Calculated properties

1. t-phase HfO2 (space group P42/nmc) with 6.25 cation% Ti, epitaxial constraint: polar phase (111), biaxial strain -3%, orientation of lowest energy for this phase, 1 SQS, Hf30Ti2O64: r²SCAN (remark: the same calculation in r2SCAN+rVV10 missed its lab check; the tetragonal cell is distorted, and is tetragonal only on average) energy difference from the polar Pca2_1 film, E − E_film(Pca2_1) -24.2 meV per formula unit
2. antipolar Pbca phase of Hf0.5Zr0.5O2 with Sc substituted on 6.25% of the cation sites and 1.56% of the O sites vacant for charge compensation, epitaxial constraint: polar phase (111), biaxial strain +3%, orientation of lowest energy for this phase, 1 SQS, Hf15Zr15Sc2O63: HSE06 on r2SCAN+rVV10 geometries (remark: not checked against measurements) energy difference from the polar Pca2_1 film, E − E_film(Pca2_1) 7.7 meV per formula unit
3. Pca2₁ ZrO2 with 6.25% Sc on cation sites, compensated by vacancies on 1.56% of O sites, epitaxial constraint: polar phase (111), biaxial strain -2%, orientation of lowest energy for this phase, 1 SQS, Zr30Sc2O63: HSE06 on r2SCAN+rVV10 geometries (remark: not checked against measurements) energy difference from the polar Pca2_1 film, E − E_film(Pca2_1) -1.1 meV per formula unit
4. polar orthorhombic (Pca21) HfO2 with Si on 6.25% of the cation sites, clamped to the polar phase's (001) plane at -3% biaxial strain, in its own lowest orientation, one quasi-random Hf30Si2O64 cell: r2SCAN+rVV10 (remark: not checked against measurements) energy difference from the polar Pca2_1 film, E − E_film(Pca2_1) -15.2 meV per formula unit